Simulation summary

Within r2SCAN+rVV10, a surface O atom (bonded to Mo of the adsorbate; 2.7 Å above the adsorbate-free surface's top heavy atom) beside the adsorbed product of the step MoO2Cl* → MoO2* + Cl* (earlier: MoO2Cl2 dissociates at its bond to Cl) on bare wurtzite ZnO(10-10) (coverage 0.75 per nm²) (remark: the product may have lower forms) is found to have a bond length O-Mo (to the adsorbate) of 1.68 Å.

An O atom (in ClMoO2; bonded to Mo, and to Ir of the surface; one of 2 alike) of the adsorbed product of the step MoO2Cl2 → MoO2Cl* + Cl* on pristine iridium (111) substrate (coverage = 0.98/nm2) was studied in r2SCAN+rVV10 (remark: the product may have lower forms), where its bond length O-Mo equals 1.77 Å, its bond length O-Ir (to the surface) equals 2.10 Å and its height above the adsorbate-free surface's top heavy atom equals 2.2 Å.